Calculated properties

* interstitial H at the Σ5 (210)[001] symmetric tilt grain boundary in L12 Al3Sc, one solute atom per 1.12 nm²: DFT (PBEsol) (remark: not checked against measurements) E_seg at the most stable site, relative to a bulk Al3Sc interstitial site (negative = bound) -0.46 eV
* interstitial O at the coincidence interface of Al3Sc(111) with two sheets of graphene, one solute atom per 0.87 nm², matched at 3:16 surface cells, rotated by 30°, graphene strained by 1.8% and 1.8%: r2SCAN+rVV10 (remark: not checked against measurements; an idealized interface, with no sites tried inside the graphene) E_seg at the most stable site, relative to a bulk Al3Sc interstitial site (negative = bound) -1.64 eV
* F occupying an interstitial site at the coincidence boundary between Al3Sc(111) and N-terminated TiN(111), one solute atom per 0.87 nm², with TiN strained -3.4% and -3.4% to fit a 1:4 surface-cell match at 0° rotation: DFT (PBEsol) (remark: not checked against measurements; an idealized interface, with no sites tried inside the TiN) E_seg at the most stable site, relative to a bulk Al3Sc interstitial site (negative = bound) -1.02 eV